Simulation summary

hybrid DFT (HSE06) predicts that the (110) surface of Ta8Ru [I4/mmm] (13.8 Å film) has a work function φ of 4.95 eV.